Simulation summary

When the initial uptake of tricarbonyl(1,3-cyclohexadiene)ruthenium after the inhibitor bis(dimethylamino)dimethylsilane (100 Pa; a layer with a one-molecule gap in each cell wherever it stays) on clean TiN(100) vs. a-SiO2 with 4.1 OH/nm² (10 Pa precursor partial pressure) is calculated with transition-state theory on rev-vdW-DF2//r2SCAN+rVV10 (no better than guessing on published processes) (remark: this method missed its lab check on sticking probabilities; first steps on ideal surfaces, not a film's selectivity; one patch of a glass that a learned potential made; the limits are for a further step that takes 1 s or no time; the slab has a lower form; this approach missed its lab check on selectivity; uptake on SiO2 may be too high; uptake on TiN(100) is rough), the lower limit of log10(uptake rate on TiN(100) / uptake rate on SiO2) at 150 °C is 8.9, the lower limit of log10(uptake rate on TiN(100) / uptake rate on SiO2) at 250 °C is 8.1, the upper estimate of the log10 relative uptake rate, TiN (100) versus SiO2, at 150 °C is 15.4 and the upper estimate of the log10 relative uptake rate, TiN (100) versus SiO2, at 250 °C is 11.9.